First-principles data

Ni [#225], ledge along [010] on the (100)-oriented surface, non-reconstructed (501) vicinal slab, 1 ML step height, 8.7 Å terrace width by r2SCAN+rVV10 on rescaled PBEsol geometries (remark: such dipoles came out smaller than the few measured ones) → step dipole moment per repeat unit (positive when it reduces the work function) 0.240 D
Pt [#225], ledge along [010] on the (100)-oriented surface, non-reconstructed (501) vicinal slab, 1 ML step height, 9.8 Å terrace width by PBEsol (remark: such dipoles came out smaller than the few measured ones) → step dipole moment per repeat unit (positive when it reduces the work function) 0.196 D
TiN [#225], close-packed step with a square microfacet (A-step) on the Ti termination of the (111) surface, one-layer step without reconstruction, taken from a (112) vicinal with 6.9 Å terraces, most stable PBEsol edge at the centre of the chemical potential window, lowest coordination at N (CN 3), 1.3 more N per period along the step than bulk and terraces account for by r2SCAN+rVV10 on rescaled PBEsol geometries (remark: run without spin, though a magnetic state lies lower; such dipoles came out smaller than the few measured ones) → step dipole moment per repeat unit (positive when it reduces the work function) 0.505 D
W [#229], ledge along [010] on the (100)-oriented surface, non-reconstructed (501) vicinal slab, 1 ML step height, 7.9 Å terrace width by RPBE on rescaled PBEsol geometries (remark: such dipoles came out smaller than the few measured ones) → step dipole moment per repeat unit (positive when it reduces the work function) 0.056 D
Rh [Fm-3m], step along [001] on the (110) surface, unreconstructed, one layer high, from the vicinal (430) surface with terraces 9.3 Å wide by RPBE on rescaled PBEsol geometries (remark: rough, as it depends on the slab's thickness; such dipoles came out smaller than the few measured ones) → step dipole moment per repeat unit (positive when it reduces the work function) 0.015 D